Computed values

r2SCAN on r2SCAN+rVV10 geometries gives one NO molecule in Si44N62H26 model of a-SiN:H with 20% hydrogen content (remark: not checked against measurements; the glass is a bond-switching model; the search can miss sites where the gas takes an electron or reacts; in some cells a lower site may be missing) a solution energy at the lowest site (from the free gas, negative if bound, median over 5 cells) of 0.13 eV.

r2SCAN on r2SCAN+rVV10 geometries gives one N2 molecule in amorphous Si3N4 network (remark: not checked against measurements; a learned potential made the glass; for the intact gas, which may also react with the glass) a solution energy at the lowest site (from the free gas, negative if bound, median over 5 cells) of 1.54 eV.

r2SCAN+rVV10 gives one Ar atom in amorphous SiBCN containing 8 atomic percent hydrogen (modeled as Si28B24N54C8H10) (remark: not checked against measurements; the glass is a bond-switching model; in some cells counted from a lower form of the glass) a solution energy at the lowest site (from the free gas, negative if bound, median over 5 cells) of -0.30 eV and a solution energy at the lowest site with zero-point energy (from the free gas, negative if bound, median over 5 cells) of -0.29 eV.

r2SCAN on r2SCAN+rVV10 geometries predicts that one H2O molecule in amorphous SiO2 structure of typical density obtained via bond-switching moves (remark: not checked against measurements; the glass is a bond-switching model) has a solution energy at the lowest site (from the free gas, negative if bound, median over 5 cells) of -0.41 eV.